Calculated properties

## monoclinic BSF (P2_1/m)
vdW-DF3-opt1 results
average volume per atom: 14.7 Å^3/atom

## rhombohedral InAl3N4 (R3m)
CHGNet 0.3.0 (machine-learned potential) results
average volume per atom: 11.9 Å^3/atom

## hexagonal KBeP (P-6m2)
r²SCAN results
average volume per atom: 20.8 Å^3/atom

## PdIn (Pm-3m), -1.6% uniaxial strain along [110]
HSE results
electronic density of states near the Fermi level (within about 0.2 eV): 0.262 states/eV per atom
mean magnitude of the group velocity on the Fermi surface: 13.06 10⁵ m/s
E_strain: 2.490 meV per atom
applied uniaxial stress (σ > 0 for tension): -2.157 GPa

## tetragonal Au2In2BiSb (P-4m2)
GGA-PBEsol results
formation energy per atom: -0.11 eV atom⁻¹

## orthorhombic Sc2O2S (Immm)
r²SCAN results
electron effective mass: 0.73 mₑ

## monoclinic CdN6 (C2)
r²SCAN results
reciprocal of the direction-averaged inverse hole effective mass: 2.368 mₑ

## cubic MgPdCuGa (F-43m)
HSE12s results
electronic density of states near the Fermi level (within about 0.2 eV): 0.247 states/eV per atom
mean magnitude of the group velocity on the Fermi surface: 13.25 10⁵ m/s
G_VRH: 38.71 GPa
E_VRH: 103.6 GPa
C11: 129.9 GPa
C12: 95.79 GPa

## Ti6Zn2AlIn3 (I4mm)
optB88-vdW results
electronic density of states near the Fermi level (within about 0.4 eV): 0.940 states/eV per atom

## tetragonal Ni2CuIn (P4/mmm)
HSE12s results
remark: doubtful
mean magnitude of the group velocity on the Fermi surface: 5.699 10⁵ m/s

## tetragonal TiIrRhIn (I-4m2), +0.5% (001) biaxial strain
HSE results
remark: without LO-TO splitting
top zone-centre optical mode: 243 1/cm

## orthorhombic B4P2AsSb (Amm2), pressure: 5 GPa
HSE12 results
calculated E_gap: 1.47 eV

## tetragonal WPt2Cu (P4/mmm), +0.75% (100) biaxial strain
PET-OMAD-S (machine-learned potential) results
remark: without LO-TO splitting
top zone-centre optical mode: 203 1/cm

## trigonal RaCd2As2 (P-3m1)
MGGAC results
electron effective mass: 0.10 mₑ

## Cs3RbBr4 (Cmmm)
GGA-PBEsol results
remark: without LO-TO splitting
top zone-centre optical mode: 87 1/cm

## Zr2Ti2PdPt3Si4 (Fmm2)
HSE results
average volume per atom: 17.7 Å^3/atom